Simulation summary

Task: estimate the r2SCAN result for hexagonal V3AsTe3 (P63/m, hexagonal).
Answer: mean phonon frequency 166 cm-1, Debye temperature of the mean phonon frequency 319 K, widest phonon gap 10 cm-1, zero point energy 30.9 meV/atom and isochoric specific heat at 298 K 0.269 J/(g K)

Q: What does r2SCAN give for trigonal RhGeSbO6 (P-31c, trigonal)?
A: The electron Frohlich coupling is 1.28, the electron polaron binding is 105 meV, the electron polaron mass is 1.5 m_e, the hole Frohlich coupling is 1.69, the hole polaron binding is 139 meV and the hole polaron mass is 3.5 m_e.

Task: estimate the r2SCAN result for CdGaAsS (R3m).
Answer: static permittivity 12

Task: estimate the r²SCAN + spin-orbit coupling result for n-type carriers in B1 lead(II) sulfide (remark: The undoped crystal's own electrons and holes change the coefficient by 10 μV/K or more up to 10¹⁸ per cm³ at 300 K, up to 10¹⁹ at 600 K and up to 10¹⁹ at 900 K, and the second set's often at heavier doping and lower temperature too. Those values hang on the gap, and on giving electrons and holes the same relaxation time. r2SCAN usually makes a gap too narrow. HSE06 gives these bands a gap of 0.29 eV).
Answer: highest power factor over relaxation time (300 K) 5.1 ×10¹⁰ W/(m K² s), highest power factor over relaxation time (600 K) 21 ×10¹⁰ W/(m K² s) and highest power factor over relaxation time (900 K) 46 ×10¹⁰ W/(m K² s)